Within HSE, a C_O center in δ-BiB₃O₆ (4a position with (x, y, z) = (0.21, 0.31, 0.54)) is found to have a (+/0) charge transition level above the VBM of 2.44 eV, a donor ionization energy (+/0) of 2.93 eV, a (0/2-) charge transition level above the VBM of 3.16 eV and a (0/2-) charge transition level below the CBM of 2.21 eV.
Within DD-RSH-CAM, F on Se's site in Cd8Te7Se (F-43m) is found to have a (+/-) charge transition level above the VBM of 1.49 eV and a (+/-) charge transition level below the CBM of 0.30 eV.
Within HSE, a Sbᵢ center in triclinic WSb₂O₆ (P1̄) is found to have a (5+/3+) charge transition level above the VBM of 0.85 eV and a (5+/3+) charge transition level below the CBM of 1.59 eV.
Within HSE, a Seᵢ center in tetragonal Zn₂TeSe (I4̄2d) is found to have a (2+/0) charge transition level above the VBM of 0.24 eV and a (2+/0) charge transition level below the CBM of 2.04 eV.